Formula, Symmetry, Theory, Formation enthalpy [eV/atom]
In3Ga2P4As, No. 160, DFT-PBE, -0.3